According to HSE06-D3(BJ)//r²SCAN+rVV10, the reaction FC6H4NH2 → C6H5FN* + H* (by N-H scission, opening one of the surface's Si-O bonds) on amorphous SiO$_{2}$ with 4.1×10¹⁴ OH/cm² (1.45 nm² supercell) (remark: r2SCAN+rVV10 missed its lab check on barriers; one patch of a glass that a learned potential made; the slab has a lower form) has an activation barrier (from the adsorbed state) of 1.93 eV and a transition-state energy (relative to the separated reactants) of 0.72 eV.